DFT results

compound; space group; system; functional; remark; distance from the Gd atom to its nearest neighbour, O (charge +2) [Å]; displacement of the Gd atom from the lattice site (charge +2) [Å]; distance from the Gd atom to its nearest neighbour, O (charge +1) [Å]; displacement of the Gd atom from the lattice site (charge +1) [Å]
cubic scandia; Ia3̄; point defect Gd_Sc, Wyckoff 24d, CN = 6 (O), d_avg = 2.12 Å; r2SCAN; this charge state isn't settled; 2.13; 0.04; 2.16; 0.04